compound; case; method; remark; relative energy ΔE taking the bulk m-phase (P21/c) and isolated H2O at 0 K as zero [meV per cation]; polymorph energy of the bulk from which the slab was cut, measured from the monoclinic (P21/c) bulk [meV per cation]
isolated slab with 8 metal-atom layers built from bulk ferroelectric Pca21 ZrO2 in the (100) orientation; polar axis: c, adsorbed H2O: 2 per face, cell area: 26 Å²; PBEsol on r²SCAN+rVV10 geometries; not checked against measurements; 13.7; 52.3